PET-OMat-S+D3(BJ) (machine-learned potential) run on GaAl₂N₃ (Imm2) finished: heat of formation = -1.2 eV per atom
DFT-PBEsol run on Na3PTe4 (I-43m) finished: heat of formation = -0.5 eV per atom
vdW-DF-C09 run on Cs₂MgBr₄ (I4/mmm) finished: heat of formation = -2.1 eV per atom
r2SCAN+D3(BJ)-ATM run on Cu₂ZnIn₂Se₅ (Cm) finished: heat of formation = -0.6 eV per atom
SCAN+rVV10 run on CdInGaSe2Te2 (C2) finished: heat of formation = -0.5 eV per atom
SOGGA run on RbVOBr₄ (C2) finished: heat of formation = -1.4 eV per atom
vdW-DF-cx run on LaAu2Zn2 (I4/mmm) finished: heat of formation = -0.5 eV per atom
DFT-PBEsol run on Mg₄Pt₂SnGe (P-6m2) finished: heat of formation = -0.6 eV per atom
DFT-r2SCAN run on AgSbF₆ (silver(I) hexafluoroantimonate) (R-3) (remark: doubtful: it relaxed to a cell whose proportions differ from the given one's by over 8%) finished: heat of formation = -2.2 eV per atom
DFT-HSE06 run on Ge2SeTe (R-3m) finished: heat of formation = -0.1 eV per atom
DFT-PBEsol run on BaLu₂Ag₃ (P4/mmm) finished: heat of formation = -0.3 eV per atom
DFT-PBEsol run on Ag2GeS3 (Cmc21) finished: heat of formation = -0.2 eV per atom; vs measured: formation enthalpy = -198 kJ/mol, or -0.342 eV/atom (298 K, EMF)